Simulation summary

Within RPBE on rescaled r²SCAN geometries, the C-N pair (both atoms off-center substitutionals on Ni sites) in NiSi in Pnma, #62 (MnP-type, supercell with 96 lattice sites) (remark: not checked against measurements; may include binding to the vacancies beside the guests; the two sharing one site, which wasn't tried, may be lower; the interaction reaches far, so further shells and periodic images may matter) is found to have a binding energy E$_b$ in the most energetically favorable arrangement identified (positive values indicate attraction) of 1.149 eV. A suspended 1.19 nm diameter [110]-oriented nanowire of Al$_2$Sc in Fd$\bar{3}$m, #227 (modeled as a periodic Al$_{22}$Sc$_{11}$ cell of 33 atoms) was studied in PBEsol on rescaled r²SCAN geometries, where its N(E$_F$) equals 0.901 states/(eV atom). Within r²SCAN+rVV10, a shorted capacitor of polar (Pca21) ZrO2 (001) between NiO2-ended LaNiO3(001) electrodes (8 cation planes thick, cubic perovskite LaNiO3 strained to fit the film, abrupt single-domain model, polarization counted from cubic fluorite) (remark: this method missed its lab check; the electrode is strained by up to 5.7%; an electrode reconstructed; sensitive to spin; carriers spilled into the film in r2SCAN+rVV10, so barriers and fields reflect a pinned band edge, not the interface; includes any change in the interface's bonding) is found to have a ΔΦ$_B$ for electrons (P away from electrode − P toward electrode) of 0.15 eV and an effective electrode screening length (λ$_{eff}$) of 0.013 angstrom. Within r²SCAN + one-dimensional multiphonon theory with HSE06 coupling, a Mo$_\text{Ti}$ center in rutile (TiO$_2$) (M$_{tot}$ = 1 μ_B at q = +1, M$_{tot}$ = 2 μ_B at q = 0) (remark: depends on the cell's size; the host also self-traps holes; depends on where the coupling is taken; such values missed their lab check badly, and real capture can be far faster) is found to have a direct nonradiative multiphonon hole capture cross section at T = 300 K, initial charge state 0 of 4.6e-20 cm². An O atom (in C5H15N2O3Sn; bonded to 2 O) of the adsorbed product of the step O-SnMe(NMe2)2* + O3 → O-Sn(NMe2)2(OOOMe)* (earlier: SnMe(NMe2)3 binds at O-H and loses NMe2 as HNMe2) on (101) face of alpha-cristobalite SiO$_2$ carrying 4.9 hydroxyls per square nanometre as single silanols (surface coverage 0.61 nm⁻²) was studied in r²SCAN ΔSCF on r²SCAN+rVV10 geometries (remark: its lab check passed, but had no case like this; the product may have lower forms; less sure, as electrons probably drifted into a level that the hole pulls down), where its O 1s binding energy (referenced to the vacuum level of the adsorbate-free surface, calibrated to one measured line) equals 540.61 eV, its XPS chemical shift of O 1s from the substrate component equals 2.64 eV and its O 1s final-state shift vs. the substrate line equals -0.57 eV. Vacancy-mediated yttrium diffusion in NiAl in Pm$\bar{3}$m, #221 (Y_Ni + V_Ni start, lowest-energy pair with Y on the Al site, rich limits from the elemental phases or spontaneous vacancy formation, competing phases ignored) was studied in DFT-r2SCAN (remark: this method missed its lab check; may not be converged with the cell's size; an upper bound; diffusion in real samples may be far faster), where its diffusion activation energy at the equilibrium vacancy concentration under Ni-rich conditions equals 3.23 eV and its diffusion activation energy at the equilibrium vacancy concentration under Al-rich conditions equals 2.17 eV. Within DFT-r2SCAN, Ga2O3 in C2/m (β-gallia-type structure, axes b < c < a, β = 104°, in compression along [001], other stresses relaxed) is found to have a transverse strain ε_[010] under an applied compressive strain of 0.8% of 0.0 %, a transverse strain ε_[010] under an applied compressive strain of 2% of -0.1 %, a transverse strain ε_[010] under an applied compressive strain of 4% of -0.1 %, a transverse strain ε_[010] under an applied compressive strain of 6% of -0.2 %, a transverse strain ε_[010] under an applied compressive strain of 8% of -0.2 % and a transverse strain ε_[010] under an applied compressive strain of 10% of -0.3 %. The ligand transfer F* + SiI4 → I* + SiFI3, which hands I to a top Hf atom (originally bonded to 6 F) on HfF4(100) (1.52 nm² cell) was studied in HSE06-D3(BJ)//r²SCAN+rVV10 (remark: r2SCAN+rVV10 missed its lab check on barriers), where its activation energy from the adsorbed state equals 0.96 eV, its ΔE$_{TS}$ (relative to the separated reactants) equals 0.17 eV and its reverse barrier from the adsorbed products equals 0.89 eV. A surface Si atom (bonded to 3 N, and to O of the adsorbate; 1.8 Å below the adsorbate-free surface's top heavy atom) beside reacted O3 (split into H2NO (with NH2 from the slab, with no bond to the surface) and O2 (on Si)) on β-Si$_3$N$_4$ (10$\bar{1}$0) facet functionalized with NH$_2$ at 4.5/nm² and NH at 4.5/nm² (surface coverage 0.76 nm⁻²) was studied in HSE06 ΔSCF on r²SCAN+rVV10 geometries (remark: its lab check passed, but had no case like this; other products may be lower), where its Si 2p3/2 binding energy (referenced to the vacuum level of the adsorbate-free surface, calibrated to one measured line) equals 105.89 eV and its XPS chemical shift of Si 2p3/2 from the substrate component equals 0.29 eV. Within r²SCAN+rVV10, one He atom in amorphous GeO2 (at one cell's lowest site, centred 3.09 Å from the nearest atom of the undisturbed glass, closest contact He to O 3.08 Å) (remark: not checked against measurements; a learned potential made the glass) is found to have a dissolution energy (referenced to the free gas, negative if favorable) of -0.04 eV and a zero-point energy correction to the solution energy of 0.01 eV. a free-standing (100) film of 8 cation layers cut from rock salt (Fm-3m) MgO (2×2 cell, with 4 HF taken up on each face per 35 Å² cell) was studied in one-shot HSE06 on r²SCAN+rVV10 orbitals and geometries (remark: not checked against measurements; sensitive to the arrangement of H; the k-mesh can miss a band edge), where its ionization energy averaged over both surfaces equals 6.30 eV, its electron affinity referenced to the mean vacuum level of the two surfaces equals 1.06 eV and its calculated band gap (counting any surface states) equals 5.25 eV. Within DFT-HSE06, a H$_\text{S}$ center in ordered GeSe$_{0.75}$S$_{0.25}$ in P$\bar{1}$, #2 (ordered alloy) (remark: this method missed its lab check) is found to have a highest stable charge state of 1 e and a lowest stable defect charge state of -1 e. Within rev-vdW-DF2//r²SCAN+rVV10, the ligand transfer F* + SiCl(CH3)3 → Cl* + SiF(CH3)3, which hands Cl to a top Zn atom (originally bonded to 5 F) on ZnF2(110) (1.65 nm² cell) (remark: not checked against measurements) is found to have an adsorption energy E$_{ads}$ prior to reaction, with negative values for exothermic adsorption of -0.89 eV, a reaction energy ΔE = E(separated products) − E(separated reactants) of -0.45 eV, an E(adsorbed products) − E(separated reactants) of -0.97 eV, a reaction energy of the product desorption step of 0.51 eV and a ΔE$_r$ between separated reactants and separated products, surface in its lowest-lying structure found of -0.65 eV. An O atom (neighbours Ga at 1.87 Å (which has 4 O), Zn at 1.96 Å (4 O), Zn at 2.03 Å (4 O), Zn at 2.12 Å (4 O); 2.69 Å from the defect) at an O vacancy (charge +2; the missing O was bonded to 1 Ga and 2 Zn; nearest metals Zn at 2.3 Å, Zn at 2.6 Å, Ga at 2.9 Å, Zn at 3.1 Å and Zn at 3.1 Å) in amorphous Ga-Zn-O with Ga:Zn = 1:2 was studied in LAK with a full core hole on r²SCAN geometries (remark: such values missed their lab check; a learned potential made the glass), where its change in oxygen K-edge X-ray absorption onset energy from that of the same atom without the defect equals 0.12 eV and its O K-edge NEXAFS centroid shift referenced to the same atom without the defect equals -0.03 eV. ZrSi$_2$ in Cmcm, #63 (C49-type, c < a < b, shear on the (010) plane in the [100] direction, all other stresses relaxed) was studied in DFT-r2SCAN, where its lowest phonon frequency at 17.5% shear strain (small-supercell wavevectors, translational modes excluded, negative if imaginary) equals 2.37 THz. The ligand transfer F* + SiHCl(CH3)2 → Cl* + SiHF(CH3)2, which hands Cl to a top Zr atom (originally bonded to 6 F) on ZrF$_4$ in amorphous form (1.39 nm² surface cell) was studied in r²SCAN+rVV10 (remark: one site of one small amorphous model), where its ZPE(TS) − ZPE(adsorbed state) equals 0.00 eV, its ZPE(TS) − ZPE(separated reactants) equals 0.04 eV, its zero-point energy correction to the pre-reaction adsorption energy equals 0.03 eV and its reaction ZPE change, ΔZPE_rxn (separated products minus separated reactants) equals 0.00 eV. An N atom (bonded to 3 Si, and to Hf of the surface) of intact adsorbed trisilylamine on a-HfO$_2$ (6.7 F/nm²) (surface coverage 0.84 nm⁻²) was studied in r²SCAN+rVV10 (remark: one small patch, and a learned potential made the glass; the surface is metastable, as it has a lower form), where its d$_{min}$(N–Si) equals 1.78 angstrom, its longest N-Si bond distance equals 1.79 angstrom, its interatomic distance of the N-Hf bond (adsorbate to substrate) equals 2.54 angstrom and its height above the topmost non-hydrogen atom of the adsorbate-free surface equals -1.0 angstrom. solid Hf(C6H10NO2)2(OtBu)2 (C6H10NO2 has SMILES CC([O-])=CC(=O)N(C)C) (molecular crystal, space group C2/c, 2 formula units per primitive cell, hypothetical packing copied from the Ti analogue) was studied in rev-vdW-DF2 (remark: this method missed its lab check on differences between like compounds; melting and decomposition are ignored; this method overstates metal-organics' vapor pressures, on average over tenfold; a very soft mode may overstate the entropy and pressure; this functional's sublimation energies depend on the pseudopotentials), where its common logarithm of the equilibrium vapor pressure in Pa at 25 °C equals -5.1, its common logarithm of the equilibrium vapor pressure in Pa at 75 °C equals -1.3, its common logarithm of the equilibrium vapor pressure in Pa at 125 °C equals 1.6, its common logarithm of the equilibrium vapor pressure in Pa at 175 °C equals 3.8 and its T$_{sub}$ at a vapor pressure of 1 Torr equals 409 K. Within r²SCAN+rVV10 on r²SCAN geometries, an Mo atom inserted into amorphous ZnSnO$_3$ (charge: +5, configurational average over supercells) (remark: not checked against measurements; a learned potential made the glass; charge or spin leaves the guest in some cells; a saddle is unconfirmed; a lower path may be missing) is found to have an energy barrier to migrate 10 Å from the most stable site of 7.75 eV. the first transition state in the aqueous cleavage of the Si-O bond of Si(OH)F2-OH by HF with H3PO4 (3 further explicit waters, etchant at 1 mol/L, its parts already together, associative path; at this point: Si-F forms) was studied in ωB97M-V/SMD//B3LYP-D4, where its WBI of the Si–O bond to the leaving group equals 0.76, its IAO partial charge of the central Si equals 2.01 e, its IAO-derived partial atomic charge on the O being displaced equals -0.92 e and its WBI(Si–F, forming) equals 0.20. Within harmonic transition-state theory on rev-vdW-DF2, the reaction SiN(C(CH3)(NCH(CH3)2))(CH(CH3)2)* → iPr-amd* + Si* on Co/Si-terminated CoSi2(110) (iPr-amd: N,N'-diisopropylacetamidinate) (remark: this method missed its lab check on barriers) is found to have a log10(k$_f$/s⁻¹) at 200 °C of 3.3, a log10(k$_f$/s⁻¹) at 300 °C of 5.0, a log10(k$_f$/s⁻¹) at 400 °C of 6.2 and a log10 of the backward rate constant in site⁻¹ s⁻¹ at 300 °C and unit coverages of 7.8. Within PW6B95-D3(BJ)//ωB97X-D3(BJ), the reaction CpRh(CO)2(g) + HBr(g) → RhBr(CO)$_2$(g) + C5H6(g) (remark: the same calculation in ωB97M-V missed its lab check on activation energies; a lower saddle may exist) is found to have an enthalpy of activation at 298 K (singlet pathway, from separated reactants) of 89.9 kJ mol⁻¹. A surface O atom (bonded to 3 La, and to Ti of the adsorbate; 1.0 Å below the adsorbate-free surface's top heavy atom) beside the adsorbed product of the step O-H* + TiCl4 → O-TiCl3* + HCl on hydroxylated hexagonal La2O3(0001), with 10.0 OH per nm² (coverage 0.83 per nm²) was studied in r²SCAN ΔSCF on r²SCAN+rVV10 geometries (remark: its lab check passed, but had no case like this; one of several forms of this termination; the surface is metastable, as it has a lower form; the product may have lower forms; a little less sure, as it converged slowly), where its O 1s binding energy (referenced to the vacuum level of the adsorbate-free surface, calibrated to one measured line) equals 533.53 eV. An ordered monolayer of the carboxylic acid C12H24O2 (R-COOH → RCOO* + ½ H2, R = undecyl) on adsorbate-free Ta(110) surface was studied in rev-vdW-DF2 (remark: not checked against measurements; a small difference, which magnifies errors; at one density or more, a carboxylate has bent over, and binds through its carbon too), where its incremental reaction energy per added molecule (3.72 → 4.35 nm⁻², negative if exothermic) equals -3.0 eV and its incremental reaction energy per added molecule (4.35 → 5.21 nm⁻², negative if exothermic) equals -3.2 eV.